Calculated properties

A (10-10) film of CuScSi (approximately 11 Å thick, indexed in the ordered unit cell, with Li on the outermost Sc sites) was studied in r2SCAN+D3(BJ), where its electron work function equals 3.88 eV.

Within PBE, NiRuSi₂ (Pmn2₁, no. 31) is found to have a lowest Γ-point phonon frequency excluding acoustic modes (imaginary reported as negative) of 119.2 cm-1.

CuLa₂Si₃ (P6̄m2, no. 187) was studied in PBEsol, where its a equals 4.105 Å and its c-axis lattice parameter equals 8.514 Å.

Within LDA, the (110) surface of RhCuAl2 (P4/mmm) (8.4 Å film) is found to have an electronic density of states near the Fermi level (within about 0.2 eV) of 0.435 states/eV per atom.